DFT results

crystal & symmetry & method & bulk modulus [GPa] \\
\hline
Ca$_{3}$BeN$_{2}$O & P4/mmm, no. 123 & DFT (PBEsol) & 99 \\
Rb$_{2}$Mg$_{2}$PSb & P4mm, no. 99 & DFT (PBEsol) & 24 \\
InAlPSb & P21/m & PET-OMat-S (machine-learned potential) & 49 \\
ScTiP$_{2}$ & I4$_{1}$/amd, no. 141 & DFT (PBEsol) & 124 \\
LiIn$_{2}$BiI$_{6}$ & R3, no. 146 & HISS & 9 \\
AgCu$_{2}$I$_{4}$ & I$\bar{4}$, no. 82 & DFT (PBEsol) & 21 \\
MoPdZn2 & P4/mmm & DFT (PBEsol) & 182 \\
Ru$_{7}$Pt & P$\bar{6}$m2, no. 187 & DFT (PBEsol) & 337 \\
CaNbO$_{3}$ & Imma, no. 74 & DFT (PBEsol) & 181 \\
Ta$_{2}$V$_{3}$Re & R$\bar{3}$m, no. 166 & HSE06 hybrid DFT & 254 \\
BaMgSO & Cmcm, no. 63 & r2SCAN meta-GGA & 60 \\
MgSc3C & Pm-3m & r2SCAN meta-GGA & 89 \\